LDA on r2SCAN+rVV10 geometries gives a free-standing (111) film of 6 cation layers cut from polar orthorhombic (Pca21) ZrO2 (polar axis c, with 1 × (OH⁻ added on the positive face and H⁺ added on the negative face), doped with 2 N for O and 1 O vacancy per 46 Å² cell, dopants in the outermost cation layer at the polarization's positive face) (remark: not checked against measurements; includes a lasting rearrangement of the host) a solution energy (taking up NH3 and giving off H2O) of 2.100 eV per N.
LDA on r2SCAN+rVV10 geometries gives the 6-cation-layer rutile (P42/mnm) GeO2(110) slab in vacuum ((2×1) supercell, clean surfaces, 2 N_O + 1 V_O per 36 Å², dopants in the outermost cation layer) (remark: not checked against measurements) a solution energy (taking up NH3 and giving off H2O) of 1.629 eV per N and a change on doping in the vacuum-level step (face near the dopants minus far face) of -0.29 eV.
r2SCAN on r2SCAN+rVV10 geometries predicts that a free-standing (100) film of 6 cation layers cut from polar orthorhombic (Pca21) Hf0.5Zr0.5O2 (polar axis c, Hf and Zr in alternate planes, 1×2 cell, bare, doped with 1 N for O and 1 F for O per 51 Å² cell, dopants in the middle layers) (remark: not checked against measurements; the doped film is only metastable) has a solution energy (taking up HF and NH3 and giving off H2O) of 1.953 eV per N.